First-principles data

When cubic BAs (No. 216) (uniaxially strained by +0.8% along [110]) is calculated with DFT-PBEsol, the min. optical phonon freq. at Γ (imag. as negative) is 682.8 cm⁻¹. We ran DFT-PBEsol on Ti4ZrN4 (I4/m) (-1.5% biaxial strain in the (001) plane) and found that its average DOS within approximately ±0.2 eV of the Fermi level is 0.473 states/eV per atom, its strain energy is 8.362 meV/atom and its ⟨σ_∥⟩ (tension positive) is -8.451 GPa. When CaMnCr4Se8 (F-43m) (+1% uniaxial strain along [111]) is calculated with DFT-HSE06, the mean atomic volume is 23.2 A^3/atom. We ran PBEsol+SOC on RhIrSrS6 (No. 149) and found that its average DOS within approximately ±0.2 eV of the Fermi level is 0.466 states/eV per atom.